{"formula": "ScRhPtIn intermetallic", "sg": "I-4m2", "case": "(100)-oriented surface, 8.5 Å film", "xc": "HSE06", "vacuum work function [eV]": 3.96}
{"formula": "Ge2La5Te", "sg": "Fmmm", "xc": "r2SCAN", "D(E) averaged from about 0.4 eV below to about 0.4 eV above E_F [states/eV per atom]": 1.073}
{"formula": "BaNiGe", "sg": "P4/nmm", "xc": "PET-OMat-S (machine-learned potential)", "lowest optical-branch frequency at the BZ center (negative for an imaginary mode) [1/cm]": 20.26}
{"formula": "LaIrAuGa2 intermetallic", "sg": "P4/nmm", "xc": "v2-sregTM", "calculated E_g [eV]": 0.00}
{"formula": "MoRh4Pt4", "sg": "I4/mmm", "case": "(110) surface, 11.5 Å film", "xc": "PBEsol", "vacuum work function [eV]": 5.24}
{"formula": "Br2Cl4Tl2W", "sg": "C2/m", "xc": "PBEsol", "remark": "without LO-TO splitting", "highest phonon wavenumber at q = 0 (without LO–TO splitting) [1/cm]": 339}
{"formula": "nickel oxide (Ni5O8)", "sg": "C2/m", "case": "(100)-oriented surface, 4.5 Å film", "xc": "vdW-DF2", "remark": "not the ground state", "VBM depth below vacuum [eV]": 5.75}
{"formula": "YHfIr2 intermetallic", "sg": "P4/mmm", "case": "hafnium-site sodium (Na_Hf), 1 in 8", "xc": "GAM", "substitutional energy [eV]": 3.05}
{"formula": "TaPd3 intermetallic", "sg": "P2_1/m", "case": "(001)-oriented surface, 9.0 Å film", "xc": "HISS", "D(E) averaged from about 0.2 eV below to about 0.2 eV above E_F [states/eV per atom]": 0.538}
{"formula": "Ba6FeCoC8", "sg": "P-1", "xc": "HSE12", "calculated E_g [eV]": 0.00}
{"formula": "Mo3B2", "sg": "P4/mbm", "case": "Cr substituting for Mo (12-fold site), 1 in 18", "xc": "r2SCAN+rVV10", "substitutional energy [eV]": 0.01}
{"formula": "calcium cobalt arsenide (CaCo4As2)", "sg": "P4_2/mnm", "case": "(001)-oriented surface, 9.0 Å film", "xc": "PBEsol", "surface energy σ [J/m^2]": 2.03}